First-principles data

With r²SCAN+rVV10, we obtain for the W_V defect (4-fold site) in MgV4O10 (P-1) (1 out of 8) a total spin moment m_s of the cell of 5 Bohr magnetons and a largest single-site spin moment (m_max) of 1.174 Bohr magnetons.
With HSE06, we obtain for a neutral Zr vacancy (site 2 of 3) in Hf5Zr3C8 (P3m1) (48-atom cell) a N(E) within ~0.4 eV of E_F of 0.201 states/eV per atom.
Calculations on Rb2NaMnH6 (P-3m1) with HISS (remark: doubtful: the result may have an error that comes from the set-up or the analysis) yield a largest single-site spin moment (m_max) of 1.765 Bohr magnetons.
With r²SCAN, we obtain for Ta2NbMo5 (100) (I4/mmm) (film thickness 6.7 Å) a work function Φ of 4.7 eV.
With mBEEF, we obtain for CuVO3 (Im-3) (remark: doubtful: it includes the strain energy of another functional's geometry) an E_form of -1.8 eV per atom.
Calculations on Ba3La6Co2Cu (P-31m) with HISS yield a N(E) within ~0.4 eV of E_F of 1.048 states/eV per atom.
With HSE06, we obtain for Zr2MoGe2 (100) (P4/mbm) (film thickness 10.2 Å) a work function Φ of 4.0 eV.
Calculations on HfWN (11-20) (P3m1) (film thickness 4.7 Å) with r²SCAN+D3(BJ) yield a N(E) within ~0.2 eV of E_F of 0.483 states/eV per atom.
Calculations on a 2D slab of CaC12 (P6/mmm) (layer count 1) with HSE12s (remark: doubtful) yield a work function Φ of 3.5 eV.
Calculations on a sheet of HfTa2SnSe8 (P2/m) (1 layer) with rVV10 yield a cleavage energy of 0.4 J/m2.
With PET-MAD-S 1.6 (machine-learned potential), we obtain for Pb substituting for Pt in PtCu3 (Pm-3m) (1 in 8) a substitutional energy of 1.8 eV.
With r²SCAN+D3(BJ)-ATM, we obtain for the neutral V_Cl defect in RbLi2InCl6 (R-3) (30-atom supercell, elemental reference states) (remark: doubtful: it includes the strain energy of another functional's geometry) an E_form of 3.4 eV.
Calculations on HfTi5NbN7 (Imm2) with PET-OMAD-S (machine-learned potential) yield a polycrystalline shear modulus in the Voigt-Reuss-Hill approximation of 144.4 GPa, a Hill Young's modulus E_H of 366.8 GPa and a ν_VRH of 0.270.
With r²SCAN, we obtain for Fe3SnGe (R-3m) (remark: doubtful) an average volume per atom of 15 Å³ per atom.
With MACE-MPA-0 (machine-learned potential), we obtain for InGeBr3 (R-3) (remark: doubtful: it relaxed to a cell whose proportions differ from the given one's by over 8%) an E_form of -0.8 eV per atom.
Calculations on InGa4BP6 (Cm) with PBEsol yield an average volume per atom of 19 Å³ per atom.
With HSE06, we obtain for the (110) surface of half-Heusler ZrPdGe (F-43m) (6.5 Å film) (remark: doubtful) a work function Φ of 4.0 eV.
With PET-MAD-S 1.6 (machine-learned potential), we obtain for filled beta-Mn-type Mo3Pd2N (001) (film thickness 10.2 Å) a specific surface energy of 2.8 J/m2.
Calculations on the neutral Sn_Se defect (site 1 of 3) in Cd4SnSe5 (C2/m) (30-atom supercell, elemental reference states) with r²SCAN yield an E_form of 2.1 eV.
With HSE06, we obtain for Hf2ZrIn3 (010) (Cmmm) (film thickness 13.1 Å) a N(E) within ~0.2 eV of E_F of 0.525 states/eV per atom.
With HSE06, we obtain for the (101) surface of BaCo2N2 (I4/mcm) (10.0 Å film) a calculated band gap of 0.0 eV.
Calculations on a 2D slab of Bi2Sb4Se3Te6 (Cm) (layer count 1) with r²SCAN+D3(BJ)-ATM yield a CBM effective mass of 0.11 m0.
Calculations on In4PAs3 (R-3m) with MACE-MPA-0 (machine-learned potential) yield a bulk modulus B_0 of 66 GPa.
Calculations on the neutral B_i defect in Ba2SrPt7B2 (C2/m) (36-atom supercell, elemental reference states) with BEEF-vdW (remark: doubtful: it includes the strain energy of another functional's geometry) yield an E_form of 1.7 eV.
Calculations on La2Au4AgGa3 (C222) with r²SCAN yield an a-axis lattice constant of 6.378 angstrom, a b of 6.387 angstrom and a lattice parameter c of 10.47 angstrom.
With r²SCAN, we obtain for the P_Se defect (6-fold site) in Nb3Se4 (P63/m) (1 out of 24) a substitutional energy of 0.1 eV.
Calculations on the (110) surface of BaIn3Bi2 (C2/m) (10.6 Å film) with r²SCAN+SOC yield a specific surface energy of 0.3 J/m2.
Calculations on Pd5Au (100) (C2/m) (film thickness 11.3 Å) with HSE12 yield a calculated band gap of 0.0 eV.
Calculations on N substituting for O (site 1 of 2) in Cu4O3 (I41/amd) (16.7% N) with r²SCAN+D3(BJ) yield a N(E) within ~0.4 eV of E_F of 0.319 states/eV per atom, a spin polarization P close to the Fermi level of 30.54 %, a total spin moment m_s of the cell of 2.13 Bohr magnetons and a largest single-site spin moment (m_max) of 0.339 Bohr magnetons.
With r²SCAN+D3(BJ)-ATM, we obtain for Ti2VSe6 (C2/m) a N(E) within ~0.4 eV of E_F of 0.357 states/eV per atom, a spin polarization P close to the Fermi level of 56.05 % and a largest single-site spin moment (m_max) of 1.411 Bohr magnetons.
Calculations on BeSiP2 (I-42d) with PBEsol yield an E_form of -0.4 eV per atom.
With HSE06, we obtain for the Zn_Ga defect (4-fold site) in YAu2Ga2 (Cmme) (1 out of 12) a substitutional energy of 0.2 eV.